Simulation summary

C1 Ge6 Si1 (Cm) | HISS | density of states within about 0.2 eV of the Fermi energy 0.018 states/eV per atom
Rh2 Sn4 Zn1 (R-3m), Cu-on-Zn substitution, 1 out of 4 | r2SCAN+SOC | substitution energy 0.27 eV
In7 N1 P6 (Imm2), neutral P antisite on the In site (site 4 of 4), 28-atom supercell | HISS | theoretical largest energy gap near the Fermi level 1.220 eV | theoretical HOMO-LUMO gap 1.220 eV
Ir1 Ni2 Pd1 Si2 (P4mm), neutral Pd antisite on the Ir site, 24 atoms per supercell, pure elements as reference | HSE06 (remark: doubtful: it includes the strain energy of another functional's geometry) | E_f -0.84 eV
In6 Mg6 Sr1 (C2/m), neutral Mg vacancy (site 3 of 3), 26 atoms per supercell, pure elements as reference | LDA (remark: doubtful: it includes the strain energy of another functional's geometry) | E_f 0.88 eV
Bi4 Ca4 Cl3 I1 O8 (Cm) | r2SCAN | average volume per atom 19.8 Å^3/atom
Pd1 Se1 Te1 (010) surface (P2_1/m), film thickness 11.7 Å | HSE12s | density of states within about 0.2 eV of the Fermi energy 0.345 states/eV per atom
Ir2 Ru1 Si2 (P-3m1) | r2SCAN | formation energy per atom -0.59 eV atom⁻¹
Ga2 Y1 Zn2 (100) surface (P4/nmm), film thickness 8.1 Å | PBEsol | density of states within about 0.2 eV of the Fermi energy 0.482 states/eV per atom
Ge1 N8 Y6 Zn1 (P-42m), neutral N vacancy (next to 3 Y and 1 Zn), 32 atoms per supercell, pure elements as reference | PET-OMat-S (machine-learned potential) | E_f 2.25 eV
Al1 As3 In2 (110) surface (C222_1), film thickness 16.9 Å | HSE06 | EA 3.58 eV
In1 Si1 Te3 (P-31m) | rVV10 | lattice parameter along the a axis 7.220 Å | unit cell dimension c 7.153 Å
Al1 Cu3 Ni1 (R3m) | OFR2 | density of states within about 0.2 eV of the Fermi energy 0.535 states/eV per atom | maximum atom-resolved spin moment 0.157 Bohr magnetons
cubic LiI (110) surface, film thickness 10.5 Å | HSE06 | ionization energy 6.42 eV [measured: LiI (Fm-3m): ionisation energy 7.3 eV (photoemission threshold)]
Zr2TaWSi2 (Pmn21) | BLYP (remark: doubtful: it includes the strain energy of another functional's geometry) | formation energy per atom -0.56 eV atom⁻¹
KNaIn2I4 (P2/m), neutral In-on-Na antisite, 32-atom cell, from the pure elements | r2SCAN | E_f 1.84 eV
Co1 Rh8 (001) surface (I4/mmm), film thickness 3.7 Å | HSE06 (remark: not the ground state) | density of states within about 0.2 eV of the Fermi energy 0.455 states/eV per atom | spin polarization around the Fermi energy -44.90 % | maximum atom-resolved spin moment 2.304 Bohr magnetons
Cd3 Hg9 Mg3 P2 Te13 (P1), distant pair | r2SCAN+rVV10 | theoretical largest energy gap near the Fermi level 0.250 eV | theoretical HOMO-LUMO gap 0.000 eV
Ir1 Ru3 (P3m1) | vdW-DF-C09 (remark: doubtful: the k-mesh, or the interpolation on it, may be too coarse) | density of states within about 0.4 eV of the Fermi energy 0.838 states/eV per atom
C3 Ga1 Ge8 Sn6 (P1), mid pair | LDA | density of states within about 0.4 eV of the Fermi energy 0.125 states/eV per atom
Cd2 Mg1 S1 Se2 (Cmc2_1) | PBEsol | harmonic mean of the directional hole effective masses 0.381 m0 | G_Hill 15.54 GPa | VRH-averaged elastic modulus E 42.49 GPa | Poisson's ratio (Voigt–Reuss–Hill average) 0.367 | isotropic aggregate V_P 3.991 km/s
Al12 Nb3 Ta1 (P2/m), neutral Nb antisite on the Al site (site 6 of 6), 32 atoms per supercell, pure elements as reference | HSE06 (remark: doubtful: it includes the strain energy of another functional's geometry) | E_f 1.35 eV
As1 Ca2 Mg1 P1 (Cmc2_1) | PET-MAD-S 1.6+D3(BJ) (machine-learned potential) | average volume per atom 23.9 Å^3/atom
Cu1 Pt1 Ta1 Zn1 (F-43m) | HISS | density of states within about 0.4 eV of the Fermi energy 0.235 states/eV per atom